Computed values

At the r2SCAN meta-GGA level, Ta$_{3}$Co$_{2}$OsN(311) surface [Fd$\bar{3}$m] (spin polarisation off) shows a surface energy γ of 3.06 J/m2. According to r2SCAN meta-GGA, Ti$_{3}$VRe$_{2}$O [Fd$\bar{3}$m] has an atomic volume of 13.8 Å^3/atom.